{"formula": "hexagonal BaSrPt2", "sg": "P-6m2", "xc": "DFT-r2SCAN", "magnetic moment per atom [μ_B/atom]": 0.00}
{"formula": "rhombohedral KVBr6", "sg": "R-3", "xc": "r2SCAN+rVV10", "magnetic moment per atom [μ_B/atom]": 0.00}
{"formula": "CdSb2O4", "sg": "C2/m", "xc": "r2SCAN+rVV10", "highest hole effective mass in any crystal direction [m_0]": 18.06, "vertical energy spacing from the valence band edge to the next band below [eV]": 0.16, "smallest vertical gap to the next band up among states near the conduction band edge [eV]": 0.23, "minimum splitting between the top two valence bands near the VBM [eV]": 0.10}
{"formula": "Sr2HoSbO6", "sg": "P21/c", "expt.": "Sr2HoSbO6 (tetragonal): density = 6.69 g/cm³", "xc": "DFT-r2SCAN", "crystal density [g/cm³]": 6.64, "decomposition energy (negative if stable) [meV per atom]": -77}